DFT results

[PBEsol ΔSCF on r2SCAN geometries] Ge, tin-bismuth pair (Sn_Ge–Bi_Ge), at the measured lattice, charge +1, atom: Bi with 3 Ge at 2.67 to 2.68 Å and 1 Sn at 2.81 Å, part of the defect (remark: such values missed their lab check, which had only other elements; one k-point can split like atoms by about 0.3 eV; the frozen core may make Bi's shifts too large): ΔEB(Bi 4f) relative to Bi_Ge (q = +1) = -0.08 eV